At the r²SCAN level, Pt2GaCrO8 (space group Cmmm) (remark: metallic, and in good metals electrons carry most of the heat) shows a K/G of 2.46, a longitudinal speed of sound of 6.60 km/s, a shear wave velocity of 3.39 km/s, a Debye velocity of 3.79 km/s, a TD of 519 K and a minimum phonon thermal conductivity of 1.6 W/m·K.